First-principles data

alpha-Ge, Au_Ge, at the measured lattice, charge -2, spin 1/2, about Cs symmetry, nucleus: Ge with 4 Ge at 2.43 to 2.46 Å, 6.12 Å from the atom with the most spin
functional: r2SCAN on HSE06 geometries
remark: sensitive to the k-mesh; the isotropic part lacks core polarization
isotropic ⁷³Ge hyperfine coupling a: -8.34 MHz
axial ⁷³Ge hyperfine coupling b (A∥ = a + 2b): -0.99 MHz